Crystal & Symmetry & System & Functional & DOS within ~0.2 eV of E$_{F}$ [states/eV per atom] \\
\hline
(010)-oriented ordered Mg$_{1.5}$Zn$_{1.5}$Ga surface & Cmcm & slab thickness = 10.2 Å & N12 & 0.327 \\